DFT results

compound	symmetry	case	functional	nearest-neighbor distance averaged over all atoms [angstrom]	minimum distance from N to its nearest neighbors [angstrom]	distance from nitrogen to the furthest atom in its first coordination sphere [angstrom]
trigonal InGa₂Al₃N₆	P3m1	-2.4% (11-20) biaxial strain, out-of-plane dimension fixed	DFT-PBEsol	1.894	1.842	2.132